Computed values

| Crystal | Case | Method | Remark | Stable charge with the Fermi level at the VBM of amorphous In2O3 [e] | Stable charge with the Fermi level at the CBM of amorphous In2O3 [e] |
|---|---|---|---|---|---|
| an O vacancy with added 2 Cl near the interface of amorphous HfO2 on amorphous In2O3 | 0.6 Å into the amorphous In2O3 from interface 1 | HSE06 | one site in one model; shallow levels aren't counted; includes a wider rearrangement of the stack | 2 | 0.00 |